DFT results

## graphite (C) (P63/mmc)
r2SCAN+rVV10 results
axial thermal expansivity (1/a)(da/dT) at 300 K: -1.3 10⁻⁶/K
axial thermal expansivity (1/b)(db/dT) at 300 K: -1.3 10⁻⁶/K
lattice thermal expansion coefficient (1/c)(dc/dT) at 300 K: 24.0 10⁻⁶/K
observed: linear thermal expansion coefficient = 1 10⁻⁶/K (graphite, single crystal, in the basal plane, average coefficient), linear thermal expansion coefficient = 28 10⁻⁶/K (graphite, along c, 298 K, pyrolytic graphite)